Simulation summary

Br impurity at the Σ9 (114)[1-10] symmetric tilt grain boundary in body-centered cubic Mo, most open Mo substitutional site, solute coverage 1/0.84 nm⁻² by r2SCAN meta-GGA (remark: this method missed its lab check) → energy change on moving the solute from a substitutional site in bulk Mo to the segregation site -1.84 eV
Cu at the Mo(110)/Ti(0001) coincidence interface, on the most compressed Mo site, 1 solute/1.05 nm², 15:14 surface cells, twisted by 0.4°, Ti strained by 1.4% and -0.6% in plane by r2SCAN meta-GGA (remark: not checked against measurements; an idealized interface, with no sites tried inside the Ti; the partner has distorted; may depend strongly on the coverage) → energy change on moving the solute from a substitutional site in bulk Mo to the segregation site 0.19 eV